Calculated properties

With r2SCAN+rVV10, we obtain for the band of the bend of OH bonded to B (mixed with the Si-O stretch of O bonded to B and Si; B-O stretch of O bonded to B and Si; the higher in wavenumber of 2 such; one mode per cell) at the reacting site before the step B-O-H* + HfCl4 → B-O-HfCl3* + HCl (earlier: BCl3 binds at O-H and loses Cl as HCl, then H2O replaces the grafted group's Cl with OH, releasing HCl (twice)) on α-cristobalite SiO2(101) surface with 4.9 single silanol groups per nm² (slab model with a cell area of 1.6 nm²) (remark: such values missed their lab check in r2SCAN+rVV10) an ω_harm of 1103 cm-1 and a harmonic freq. (deuterated, H → D) of 1060 cm-1.